Computed values

1. Bi$_{6}$Cs$_{2}$O$_{3}$S$_{6}$Cl$_{2}$ [C2/m]: r²SCAN+rVV10 calculated electronic band gap 0.91 eV
2. SnHfBa$_{2}$O$_{6}$ [Fm-3m]: QSGW calculated electronic band gap 7.31 eV
3. MgZnAl2GeTe3 [Pmm2]: hybrid DFT (HSE06) calculated electronic band gap 1.93 eV
4. Na$_{5}$KAs$_{2}$ [Immm]: r²SCAN+rVV10 calculated electronic band gap 0.15 eV